{"compound": "Al7Te10", "space_group": "#155", "method": "a fit to the RPA's screening (on r2SCAN's bands)", "inverse range of the screening [Å⁻¹]": 1.13}
{"compound": "SrMgB2O5", "space_group": "#1", "method": "r2SCAN meta-GGA", "energy of formation [eV/atom]": -2.91}
{"compound": "Ta2Fe2Ru3", "space_group": "I4/mmm", "method": "r2SCAN meta-GGA", "energy of formation [eV/atom]": -0.24}
{"compound": "Rb2ClF·2H2O", "space_group": "Pmm2", "method": "r2SCAN meta-GGA", "exfoliation energy [meV/Å²]": 48.7}
{"compound": "Ni6OF10", "space_group": "#2", "method": "r2SCAN+U", "computed band gap [eV]": 3.02}
{"compound": "CsLiO", "space_group": "#64", "method": "r2SCAN+rVV10", "net moment [μB/atom]": 0.00}
{"compound": "Co8Ir15Zn9", "space_group": "#156", "method": "r2SCAN meta-GGA", "density [g/cm³]": 15.37, "energy above competing phases [meV/atom]": 49, "states at Fermi level [per eV per atom]": 0.57}
{"compound": "Na4TiO4", "space_group": "Cmcm", "system": "(110) surface", "method": "r2SCAN meta-GGA", "surface energy [J/m2]": 0.54}